{"compound": "AgNbHf2", "space_group": "P4/mmm, tetragonal", "method": "OFR2", "DOS within ~0.2 eV of EF [states/eV per atom]": 1.000, "avg. Fermi velocity vF [10⁵ m/s]": 3.626}
{"compound": "quadruple perovskite Al4Mn3YO12", "system": "Ge(Mn), 1-in-6 replacement", "method": "PBEsol+DMFT", "remark": "not the ground state", "highest long-lived on-site d-electron moment in the paramagnetic (PM) phase [Bohr magnetons]": 4.809, "largest instantaneous d-shell magnetic moment [Bohr magnetons]": 4.827}
{"compound": "Y8CSe3S4", "space_group": "R-3m", "system": "neutral Y vacancy (next to 3 S and 3 Se), 32-atom cell, from the pure elements", "method": "HSE06 hybrid DFT", "remark": "doubtful: it includes the strain energy of another functional's geometry", "formation energy E_f [eV]": 1.12}
{"compound": "In9Ag2Sr3", "space_group": "C2/m, monoclinic", "system": "neutral In(i), 28-atom host supercell", "method": "r2SCAN meta-GGA", "DOS within ~0.4 eV of EF [states/eV per atom]": 0.315}
{"compound": "Cs2Pb2I3Br3", "space_group": "Pmc21", "method": "HSE06 hybrid DFT", "ρ [g cm⁻³]": 4.912, "average nearest-neighbor distance [Å]": 3.234, "lattice constant a [Å]": 4.733, "b lattice parameter [Å]": 17.58, "unit cell dimension c [Å]": 10.57, "average distance between each Br atom and its closest neighbour [Å]": 3.022}
{"compound": "Ba4PdAg3", "space_group": "Pmm2", "system": "Pt substituting for Pd, 1 in 4", "method": "r2SCAN+D3(BJ)-ATM", "substitution energy E_sub [eV]": -0.61}
{"compound": "Pt3Sn2S2Se8", "space_group": "P3m1, trigonal", "method": "HSE06+D3(BJ)", "DOS within ~0.4 eV of EF [states/eV per atom]": 0.092}
{"compound": "ZnIrSr2", "space_group": "R3m, rhombohedral", "system": "neutral Va(Ir), supercell size: 28 atoms, reference: pure elements", "method": "DFT (PBEsol)", "formation energy E_f [eV]": 0.65}
{"compound": "IrLa3O7", "space_group": "Cmcm, orthorhombic", "method": "DFT (PBEsol)", "remark": "doubtful", "spin polarization near the Fermi level [%]": -36.94}
{"compound": "Cd2MgSe3", "space_group": "P1, triclinic", "system": "Bi(Se) (site 1 of 6), 1-in-12 replacement", "method": "r2SCAN+D3(BJ)", "remark": "doubtful: the moment doesn't fit the electron count, so bands are partly filled on this k-mesh", "net spin magnetization integrated over the cell [Bohr magnetons]": 0.778, "largest local magnetic moment (spin contribution) [Bohr magnetons]": 0.258}
{"compound": "SnGaBa2As", "space_group": "P2_1/m, monoclinic", "system": "(010) surface, 9.2 Å thick film", "method": "HSE12", "computed energy gap [eV]": 0.47}
{"compound": "ordered Hg0.125Zn0.875S", "space_group": "Cm, monoclinic", "system": "neutral Va(Zn) (site 4 of 7), supercell size: 32 atoms, reference: pure elements", "method": "MACE-MPA-0 (machine-learned potential)", "formation energy E_f [eV]": 3.45}
{"compound": "OsNaF6", "space_group": "C2, monoclinic", "method": "HSE06 hybrid DFT", "computed energy gap [eV]": 3.58}
{"compound": "Pt2Sn3", "space_group": "P63/mmc", "system": "Rh substituting for Pt, 8.33% Rh", "method": "HSE06 hybrid DFT", "remark": "doubtful", "DOS within ~0.4 eV of EF [states/eV per atom]": 0.234}
{"compound": "Fe3VTa2", "space_group": "R-3m, rhombohedral", "system": "neutral Ta(V), 24-atom host supercell", "method": "DFT (PBEsol)", "DOS within ~0.4 eV of EF [states/eV per atom]": 1.199, "spin polarization near the Fermi level [%]": -11.04, "net spin magnetization integrated over the cell [Bohr magnetons]": 7.973, "largest local magnetic moment (spin contribution) [Bohr magnetons]": 0.748}
{"compound": "Co4FeCr3", "space_group": "Fmm2, orthorhombic", "method": "PET-OMat-S (machine-learned potential)", "shear modulus (VRH average) [GPa]": 124.2, "Young's modulus (Voigt–Reuss–Hill average) [GPa]": 313.0, "maximum phonon frequency at Γ (simulation cell) [cm^-1]": 316.5, "mixing enthalpy with respect to Pmma CrCo and Pmma FeCo [meV atom⁻¹]": -5.812, "Hill-averaged Poisson ratio": 0.260, "longitudinal wave velocity of the polycrystalline aggregate [km/s]": 6.627}
{"compound": "SnRhIr", "space_group": "Pnma, orthorhombic", "method": "DFT-LDA", "remark": "doubtful: it includes the strain energy of another functional's geometry", "enthalpy of formation [eV/atom]": -0.18}
{"compound": "Al3NiY3Ge2", "space_group": "P31m, trigonal", "system": "neutral Va(Y), supercell size: 27 atoms, reference: pure elements", "method": "r2SCAN meta-GGA", "formation energy E_f [eV]": 3.11}
{"compound": "Pd5TiSi", "space_group": "P4/mmm, tetragonal", "system": "neutral Pd(i), supercell size: 28 atoms, reference: pure elements", "method": "r2SCAN meta-GGA", "formation energy E_f [eV]": 1.38}
{"compound": "Ti5Se4", "space_group": "I4/m, tetragonal", "system": "Pb(Ti) (7-fold site), 1-in-15 replacement", "method": "PBEsol+DMFT", "highest long-lived on-site d-electron moment in the paramagnetic (PM) phase [Bohr magnetons]": 0.334, "largest instantaneous d-shell magnetic moment [Bohr magnetons]": 1.667}
{"compound": "Bi2Ti", "space_group": "Fddd, orthorhombic", "system": "(100) surface, 8.6 Å thick film", "method": "HSE06 hybrid DFT", "DOS within ~0.2 eV of EF [states/eV per atom]": 0.530}
{"compound": "In2TlRbI2Cl2", "space_group": "P2/m, monoclinic", "method": "r2SCAN meta-GGA", "enthalpy of formation [eV/atom]": -1.08}
{"compound": "Sc8C2O", "space_group": "C2/m, monoclinic", "system": "(110) surface, 16.8 Å thick film", "method": "SevenNet-0 (machine-learned potential)", "γ_surf [J/m^2]": 1.33}
{"compound": "Al2NbZr3C2", "space_group": "P3m1, trigonal", "system": "(11-20) surface, 4.8 Å thick film", "method": "r2SCAN+D3(BJ)", "vacuum work function [eV]": 3.50}
{"compound": "Ti6CO2", "space_group": "Pnnm, orthorhombic", "system": "(001) surface, 17.8 Å thick film", "method": "r2SCAN+D3(BJ)-ATM", "DOS within ~0.2 eV of EF [states/eV per atom]": 0.678}
{"compound": "NiMgO2", "space_group": "Pmmm, orthorhombic", "system": "Mn(Ni), 1-in-8 replacement", "method": "HSE06 hybrid DFT", "substitution energy E_sub [eV]": -0.61}
{"compound": "ordered CdS0.5Se0.5", "space_group": "R3m, rhombohedral", "system": "neutral H(i), 48-atom host supercell", "method": "HSE06 hybrid DFT", "computed widest DOS gap near the Fermi level EF [eV]": 1.380, "computed electronic gap between occupied and empty levels [eV]": 0.000}
{"compound": "Nb2W2Se7Te", "space_group": "P1", "system": "As substituting for Se (site 3 of 7), 1 in 14", "method": "vdW-DF-cx", "DOS within ~0.4 eV of EF [states/eV per atom]": 0.533}
{"compound": "CoV7", "space_group": "I4/mmm, tetragonal", "system": "(100) surface, 6.2 Å thick film", "method": "DFT (PBEsol)", "vacuum work function [eV]": 4.80}
{"compound": "Co2NiSe4", "space_group": "C2/m, monoclinic", "system": "(010) surface, 8.9 Å thick film", "method": "r2SCAN meta-GGA", "vacuum work function [eV]": 5.18}
{"compound": "Ta6CuPd3", "space_group": "Amm2", "method": "DFT (PBEsol)", "remark": "doubtful: it relaxed to a cell whose proportions differ from the given one's by over 8%", "average volume per atom [Å³ per atom]": 16.1}
{"compound": "ZnCe2BaS5", "space_group": "I4/mcm, tetragonal", "system": "neutral Va(Ba), 36-atom host supercell", "method": "DFT (PBEsol)", "net spin magnetization integrated over the cell [Bohr magnetons]": 6, "largest local magnetic moment (spin contribution) [Bohr magnetons]": 0.732}